Formula	Space group	Functional	States at Fermi level with spin-orbit coupling [per eV per atom]
Y₈GeTe₄S₃	R-3m, rhombohedral	r2SCAN+rVV10	0.41
La2IrPd3Si4	P-4m2	r2SCAN	0.51
Sc₂Ni₃PtGa₂	P3m1, trigonal	r2SCAN	0.66
MnTeS₄	P2/m, monoclinic	r2SCAN+rVV10	0.05